{"compound": "the gas-phase dissociative ionization e⁻ + FeCl(CO)4 → FeCl(CO)3⁺ + CO + 2 e⁻", "method": "PBE0-D3(BJ)//ωB97X-D3(BJ)", "remark": "not checked against measurements", "thermodynamic threshold (T = 0 K) [eV]": 8.78}
{"compound": "amorphous Al₂O₃ surface bearing 7.2 OH groups per nm²", "system": "reaction HfCpCl3 → Hf(C5H5)Cl2* + Cl* (with one of the surface's OH pulled off it and onto the Hf in the product's settled form; HfCpCl3 = trichloro(cyclopentadienyl)hafnium), 1.11 nm² cell", "method": "optB88-vdW//r2SCAN+rVV10", "remark": "r2SCAN+rVV10 missed its lab check on barriers; includes a surface proton's move; one patch of a glass that a learned potential made; other bonds change too; the saddle may be that of another motion; the slab has a lower form", "transition-state energy relative to the adsorbed state [eV]": 0.95}
{"compound": "pristine (100) surface of TiN", "system": "bis(cyclopentadienyl)dihydridomolybdenum adsorbed on a full inhibitor layer of acetylacetone (enol) (bound by Hacac → C5H7O2* + ½ H2; 3.4 per nm²), 1.78 nm² cell", "method": "transition-state theory on optB88-vdW//r2SCAN+rVV10", "remark": "not checked against measurements; with estimated vibrations", "Arrhenius desorption activation energy of the intact molecule at 250 °C [eV]": 0.60, "log10 k_des (k_des in s⁻¹) for desorption of the intact molecule at 150 °C": 9.9, "log10 k_des (k_des in s⁻¹) for desorption of the intact molecule at 250 °C": 11.3, "log10 k_des (k_des in s⁻¹) for desorption of the intact molecule at 350 °C": 12.2}
{"compound": "adsorbed CCCHCHCC on Al/Ni-terminated NiAl(110)", "method": "optB88-vdW//rev-vdW-DF2", "remark": "the same calculation in rev-vdW-DF2 missed its lab check", "formation energy referenced to gas-phase CH₄ and H₂ [eV]": 8.87}
{"compound": "B in place of one Si atom 4.6 Å below the Si-terminated NiSi2(111) surface", "method": "rev-vdW-DF2", "height of the boron atom over the uppermost atoms of the pristine surface [angstrom]": -4.68, "off-centre displacement of the boron atom [angstrom]": 0.07, "nearest-neighbor B–Ni distance [angstrom]": 2.26, "nearest-neighbor B–Si distance [angstrom]": 2.64, "B Bader charge [e]": -0.13, "maximal displacement magnitude among host atoms [angstrom]": 0.11}
{"compound": "AlCl₃ adsorbed on fluorinated rutile TiO₂(110) with 5.2 terminal and 5.2 bridging F per nm²", "system": "coverage 0.87 per nm², intact", "method": "HSE06-D3//r2SCAN+rVV10", "remark": "not checked against measurements; the gap nearly closes, so it's sensitive to the cell and method; depends on the slab's thickness; the surface is metastable, as it has a lower form", "adsorption energy with respect to 1/2 Al₂Cl₆(g) [eV]": -0.53}
{"compound": "a-Si₃N₄ with 4.3 NH₂/nm² and 4.3 NH/nm²", "system": "reaction N-[C4H8O]* + Hf(OtBu)4 → N-Hf(OtBu)3* + [C4H8O]OtBu* (Hf(OtBu)4 = tetrakis(tert-butoxo)hafnium) at a full inhibitor layer of butanal (bound by butanal → C4H8O*; 0.9 per nm²), 1.16 nm² cell, gas at 10 Pa", "method": "transition-state theory on rev-vdW-DF2//r2SCAN+rVV10", "remark": "not checked against measurements; a higher saddle may lie on the way; an unconfirmed saddle; crowded by its periodic images; its edge-sharing tetrahedra may be unusually reactive; one patch of a glass that a learned potential made; the slab has a lower form; with estimated vibrations", "log10(k/s⁻¹) from the adsorbed state at 250 °C": -15.3}
{"compound": "gas-phase dissociation MgCp2 → MgCp + Cp", "method": "ωB97M-V//ωB97X-D3(BJ)", "remark": "not checked against measurements", "bond dissociation energy D_0 [eV]": 3.53}
{"compound": "gaseous SnMe(NH2)", "system": "name: amido(methyl)tin", "method": "B2GP-PLYP-D3(BJ)//ωB97X-D3(BJ)", "remark": "not checked against measurements", "vertical IP [eV]": 8.29, "adiabatic IE [eV]": 8.00, "electron affinity (vertical) [eV]": 0.07, "adiabatic electron affinity [eV]": 0.30, "anion VDE [eV]": 0.47}
{"compound": "wurtzite GaN doped with 8.33% In on the cation sites", "system": "stress-free, one quasi-random Ga44In4N48 cell", "method": "r2SCAN+rVV10", "mass per unit volume [g/cm³]": 6.254, "effective polar phonon frequency perpendicular to the c axis [cm-1]": 546, "effective polar phonon frequency for E ∥ c [cm-1]": 523}
{"compound": "Si₂₇C₁₈O₄₅H₅₄ model of porous organosilicate glass (SiCOH) with two methyls for every three silicon atoms", "system": "reaction Si-O + H2O → Si-OH + H-O of one molecule with one Si-O bond, at one 1.61 Å bond picked for a low transition state, with the attacked Si bonded to 4 O, and the leaving O to 2 Si at an angle of 148° to the bond", "method": "r2SCAN+rVV10", "remark": "the glass is a bond-switching model", "zero-point energy correction to the pre-reaction complex energy (relative to the free gas and the empty glass) [eV]": 0.08, "ZPE correction to the barrier measured from the separated reactants (free gas and empty glass) [eV]": -0.01, "zero-point energy correction to the reaction energy (relative to the free gas and the empty glass) [eV]": 0.11}
{"compound": "amorphous Ga-Zn oxide (Ga:Zn = 1:1)", "system": "Zn atom (neighbours O at 1.85 and 2.00 Å; nearest metal Ga at 2.71 Å; 2.17 Å from the defect) with the most spin in its sphere at an O vacancy (charge +1; the missing O was bonded to 2 Ga and 1 Zn; nearest metals Ga at 1.9 Å, Zn at 2.2 Å, Ga at 2.9 Å, Ga at 3.0 Å and Ga at 3.6 Å)", "method": "LAK on r2SCAN geometries", "remark": "a learned potential made the glass; this form is never the stable one in HSE06", "site-projected s spin magnetisation (PAW sphere) [electrons]": 0.083, "on-site p spin magnetisation within the PAW radius [electrons]": 0.069, "d-projected spin population within the atomic PAW sphere [electrons]": 0.000}
{"compound": "am-InGaZnO₄", "system": "O atom (bonded to 1 In, 1 Ga and 1 Zn; 3.45 Å from the defect) at an O vacancy (charge +2; the missing O was bonded to 1 In and 3 Zn; nearest metals Zn at 2.0 Å, Zn at 2.1 Å, In at 2.3 Å, Zn at 2.6 Å and In at 3.2 Å)", "method": "LAK on r2SCAN geometries", "remark": "such values missed their lab check; a learned potential made the glass; the sign means little, as η is near 1", "¹⁷O quadrupole coupling constant (C_Q) [MHz]": 2.53}
{"compound": "the reaction SiF* → F* + Si* on Ru(0001)", "method": "r2SCAN+rVV10//rev-vdW-DF2", "remark": "not checked against measurements", "ΔEr (each adsorbed species calculated separately) [eV]": 1.24}
{"compound": "HCOO overlayer on Co(0001)", "system": "0.85 nm² cell", "method": "r2SCAN+rVV10//rev-vdW-DF2", "remark": "not checked against measurements", "mean energy of formation per adspecies at a surface density of 1.2 nm⁻², relative to H₂O(g), CH₄(g) and H₂(g) [eV]": 1.16, "mean energy of formation per adspecies at a surface density of 2.4 nm⁻², relative to H₂O(g), CH₄(g) and H₂(g) [eV]": 1.14, "mean energy of formation per adspecies at a surface density of 3.5 nm⁻², relative to H₂O(g), CH₄(g) and H₂(g) [eV]": 1.10, "mean energy of formation per adspecies at a surface density of 4.7 nm⁻², relative to H₂O(g), CH₄(g) and H₂(g) [eV]": 1.07, "mean energy of formation per adspecies at a surface density of 5.9 nm⁻², relative to H₂O(g), CH₄(g) and H₂(g) [eV]": 1.13, "mean energy of formation per adspecies at a surface density of 7.1 nm⁻², relative to H₂O(g), CH₄(g) and H₂(g) [eV]": 1.17}
{"compound": "MoOCl4 adsorbed on bare RuO2(110)", "system": "coverage 0.85 per nm², intact", "method": "rev-vdW-DF2", "remark": "the same calculation in r2SCAN+rVV10 missed its lab check; at best metastable, as a reacted form is lower in r2SCAN+rVV10", "adsorption energy, negative when adsorption is favourable [eV]": -2.22}